A Ga atom (bonded to 4 O; 3.69 Å from the defect) at an O vacancy (charge +2; the missing O was bonded to 2 Ga and 2 Zn; nearest metals Zn at 1.8 Å, Zn at 2.5 Å, Ga at 2.5 Å, Ga at 2.6 Å and Zn at 3.5 Å) in reduced-density amorphous InGaZnO₄ (ρ = 5.24 g cm⁻³) was studied in LAK on r²SCAN geometries (remark: such values missed their lab check; a learned potential made the glass; includes a lasting rearrangement of the glass; the sign means little, as η is near 1), where its nuclear quadrupole coupling constant C_Q of ⁷¹Ga equals 15.1 MHz.